Simulation summary

formula & space group & system & theory & remark & ΔE$_{sub}$ [eV] \\
\hline
In$_{7}$P$_{3}$As$_{4}$ & R3 & Te$_{\mathrm{As}}$ (site 2 of 2), 1 in 8 & PET-OMat-S (machine-learned potential) & - & -0.10 \\
In$_{3}$Ir & P4$_{2}$/mnm & Tl$_{\mathrm{In}}$ (2-fold site), 1 in 24 & r2SCAN & - & 0.58 \\
C38-type manganese aluminum germanide & - & Si$_{\mathrm{Al}}$, 1 in 8 & rSCAN & doubtful: it includes the strain energy of another functional's geometry & 0.86 \\
ZnAu$_{4}$PdMg$_{2}$ & P4/mmm & In$_{\mathrm{Au}}$, 1 in 16 & r2SCAN+rVV10+SOC & doubtful: it includes the strain energy of another functional's geometry & 0.27 \\